## +2%-strained Pd(100) surface at 430 K under an incident Pd flux of 0.3 ML/s
PBE hop and exchange barriers with kinetic Monte Carlo results
atoms embedded in the seed layer by exchange: 0.0 %

## NiAc in Cmcm, (010) surface
r²SCAN results
Ead (intact CH4, r2SCAN): -0.08 eV

## lithium aluminum telluride in P-4m2
r2SCAN+rVV10 results
calculated VBM–CBM gap: 2.04 eV

## 3C-SiC:ClV⁺ with back C and strain (%) = (−2, −1.6, 0)
r2SCAN hyperfine tensor results
anisotropic component b of the hyperfine interaction with ¹³C at C1: 31.8 MHz

## HfLi2TeO6 in R3
r²SCAN results
cell volume per atom: 10.6 Å^3/atom

## LaCuSi in P63/mmc
PBEsol results
formation energy per atom: -0.62 eV/atom

## PaKO3 in Pm-3m, (110) surface
r²SCAN results
surface energy γ: 1.06 J m⁻²

## hexagonal divanadium nitride, (21-31) surface
r²SCAN results
surface energy γ: 2.85 J m⁻²

## CoV in P4/mmm, (111) surface, NSP calculation
PBE results
surface energy γ: 2.79 J m⁻²

## Re3B in C2/m
PBEsol results
theoretical density: 19.31 g cm⁻³
density of states at the Fermi level: 0.53 per eV per atom
expt.: Re3B (orthorhombic, Cmcm): density = 19.36 g/cm³ (theoretical density)

## SiB2O5 in P-421m
PBEsol results
cell volume per atom: 17.1 Å^3/atom

## 0.7 µm Al3InP4 film with a doping density of 1 × 10^15 cm^-3
PBEsol results
formation energy with respect to the binary compounds: 8.6 meV per atom